Computed values

With DFT (LDA), we obtain for tetragonal TaAsO5 (space group P4/nmm) an average volume per atom of 12.4 Å^3/atom. Calculations on tetragonal Gd2Bi4O8ICl (space group I4/mmm) with DFT-PBEsol yield a largest on-site spin moment of 6.776 μ_B and a ΔH_mix relative to GdBi2O4I (P4/mmm) and GdBi2O4Cl (P4/mmm) of 7.713 meV/atom. Calculations on orthorhombic NbTiS4 (space group Pmn2_1) with DFT-PBEsol yield an average volume per atom of 18.5 Å^3/atom. Calculations on monoclinic In6AlGaN8 (space group Pm) with PBEsol+D3(BJ) (remark: doubtful: it includes the strain energy of another functional's geometry) yield a ΔH_mix relative to In3GaN4 (Pm) and In3AlN4 (Pm) of 0.432 meV/atom. With DFT-PBEsol, we obtain for the (11-20) surface of GaAlP2 (space group P3m1) (7.7 Å film) a specific surface energy of 0.83 J m⁻². With DFT-PBE, we obtain for monoclinic CoPd (space group C2/m) a shortest interatomic distance of 2.463 angstrom. Calculations on a (11-20) slab of NiAs-type CrTe (d_slab = 4.0 Å) with DFT-PBEsol yield a largest on-site spin moment of 3.573 μ_B. With DFT-PBEsol, we obtain for In2Ga3As3N2 (space group C2) (remark: doubtful) a θD^el of 339.7 K.